First-principles data

formula & space group & case & method & remark & density of states within about 0.2 eV of the Fermi level [states/eV per atom] \\
\hline
SnGaZr4C2 & P-6m2, #187 & (11-20) facet, 5.0 Å film & HSE & doubtful & 0.519 \\